Calculated properties

With r²SCAN, we obtain for a Ga atom (bonded to 4 O; 3.85 Å from the defect) at an O vacancy holding one H (charge +1; as H on metal; the missing O was bonded to 2 Ga and 2 Zn; nearest metals Ga at 1.8 Å, Ga at 1.9 Å, Zn at 2.6 Å, Zn at 3.3 Å and Zn at 3.6 Å) in amorphous InGaZnO4 of low density (5.24 g/cm³) (remark: not checked against measurements; a learned potential made the glass; without the cell's charged background, about 0.2 eV higher per unit of positive charge; with the core hole its sign may differ) a Ga 1s binding energy shift without final-state effects, relative to the Ga average in the defect-free film of 0.16 eV and an initial-state gallium 1s core-electron binding energy minus that of the same atom without the defect of 0.09 eV. Calculations on a free-standing HfO2 slab (parent phase: tetragonal P42/nmc, orientation: (101), cation layers: 6) (indexed on a 3.6 × 3.6 × 5.2 Å cell, bare, doped with 1 Y for Hf and 1 interstitial H per 45 Å² cell, dopants in the middle layers) with r²SCAN+rVV10 (remark: not checked against measurements; the doped film is only metastable; the k-mesh can miss a band edge) yield an ionization energy of the surface with the higher vacuum level of 7.14 eV, an IE (lower-E_vac face) of 6.98 eV, a depth of the conduction band minimum below the higher of the two surface vacuum levels of 2.58 eV, a χ (surface with lower E_vac) of 2.42 eV and a computed band gap Eg (counting any surface states) of 4.56 eV. With r²SCAN, we obtain for Cl at the coincidence interface of Ir(111) with N-terminated TiN(111) (substituting on the most open Ir site, one solute atom per 1.02 nm², matched at 16:13 surface cells, rotated by 13.9°, TiN strained by 0.8% and 0.8%) (remark: not checked against measurements; an idealized interface, with no sites tried inside the TiN; the solute relaxes over 1 Å off that site) a solute binding energy relative to a substitutional site in bulk Ir, negative if bound of -2.89 eV. With r²SCAN+rVV10, we obtain for a vacuum-separated ZrO2 (011) slab containing 8 cation planes and constructed from the non-centrosymmetric orthorhombic structure (space group Pca2_1) (polar axis ∥ c, adsorbate-free, P+ and P− faces refer to the as-cut slab) (remark: not checked against measurements; the film left that phase as it relaxed, and what it became depends on the search) a cation-plane spacing d(1–2), numbered inwards from the face at the positive end of the polarisation of 1.130 Å, a cation-plane spacing d(2–3), numbered inwards from the face at the positive end of the polarisation of 2.514 Å, a cation-plane spacing d(3–4), numbered inwards from the face at the positive end of the polarisation of 1.276 Å, a cation-plane spacing d(4–5), numbered inwards from the face at the positive end of the polarisation of 2.417 Å, a cation-plane spacing d(5–6), numbered inwards from the face at the positive end of the polarisation of 1.279 Å and a cation-plane spacing d(6–7), numbered inwards from the face at the positive end of the polarisation of 2.510 Å. With r²SCAN+rVV10, we obtain for initially bare Cu(111), after adsorbing 4.6 S per nm² (0.66 nm² cell) a ⟨Q_Bader⟩ for added S bound to 3 Cu at an fcc site of -0.59 e and an average bond distance r(S–Cu) at the fcc adsorption site (added S coordinated by 3 Cu) of 2.197 Å. With LAK on r²SCAN geometries, we obtain for an O atom (bonded to 1 In, 1 Ga and 1 Zn at 1.86 to 2.09 Å) in amorphous InGaZnO_x (In/Ga/Zn molar ratio 2/2/1) (non-defective cell, melt-quench realization 2) (remark: such values missed their lab check; a learned potential made the glass; the sign means little, as η is near 1) a ¹⁷O NMR quadrupolar coupling parameter C_Q of -3.32 MHz. Calculations on gaseous IrCp(CO)(PH3) (name: carbonyl(cyclopentadienyl)(phosphine)iridium) with ωB97M-V without VV10//ωB97X-D3(BJ) yield a permanent dipole moment (PDM) of 2.92 D. With RPBE on rescaled rev-vdW-DF2 geometries, we obtain for Ge substituting for one Ru atom at a depth of 4.4 Å in Ru(10-11) (remark: the same calculation in rev-vdW-DF2 missed its lab check on pure metals) a substitution energy of Ge for Ru relative to bulk Ge and bulk Ru of 0.24 eV.